According to r2SCAN, an O vacancy near the interface of amorphous SiO2 on amorphous InGaZnO4 (model 2) (0.5 Å into the amorphous InGaZnO4 from interface 1) (remark: one site in one model; one charge is only metastable; includes a wider rearrangement of the stack; the carrier is trapped on other atoms nearby; the same calculation in HSE06 missed its lab check) has a transition level above valence band of amorphous InGaZnO4 (0/-1) of 2.94 eV.
At the TASK level, C-on-O substitutional defect near the amorphous HfO2/amorphous InGaZnO4 heterointerface (1.0 Å into the a-InGaZnO4 from interface 2) (remark: one site in one model; one charge is only metastable; the glass itself may hold the carrier; the same calculation in HSE06 missed its lab check) shows a transition level above valence band of amorphous InGaZnO4 (+4/-2) of 2.59 eV and a transition level above valence band of amorphous InGaZnO4 (-1/-2) of 2.49 eV.